According to hybrid DFT (HSE06), the Ca-Li pair (Ca$_{\mathrm{Ga}}$–Li$_{\mathrm{i}}$) in hexagonal gallium(III) nitride (charge +1, spin 1/2, about Cs symmetry, nucleus: Ga with 4 N at 1.92 to 1.96 Å, 1.96 Å from the atom with the most spin, mean of 2 alike) (remark: the isotropic part lacks core polarization) has a smallest-magnitude principal value of the ⁶⁹Ga hyperfine tensor of -87.9 MHz, a gallium-69 hyperfine parameter along the principal axis of second-strongest coupling of -90.0 MHz and a ⁶⁹Ga principal hyperfine coupling constant (largest in magnitude) of -93.2 MHz.
According to hybrid DFT (HSE06), the Ge-N pair (Ge$_{\mathrm{Ga}}$–N$_{\mathrm{O}}$) in monoclinic gallia (charge +1, spin 1/2, on the Ga site with 4 O at a mean 1.84 Å and the O site with 3 Ga at a mean 1.87 Å, about C1 symmetry, nucleus: Ga with 5 O at 1.94 to 2.09 Å and 1 N at 2.01 Å, 2.01 Å from the atom with the most spin) (remark: the isotropic part lacks core polarization) has a smallest-magnitude principal value of the ⁶⁹Ga hyperfine tensor of -78.0 MHz, a gallium-69 hyperfine parameter along the principal axis of second-strongest coupling of -80.4 MHz and a ⁶⁹Ga principal hyperfine coupling constant (largest in magnitude) of -83.2 MHz.